Formula & Space group & System & Theory & Remark & Dissolution energy of Cr, referenced to bulk Cr [eV] \\
\hline
tantalum & P4$_2$/mnm & Cr$_{\mathrm{Ta}}$ center, the lowest of the inequivalent sites & RPBE on r2SCAN geometries & not checked against measurements & 0.09 \\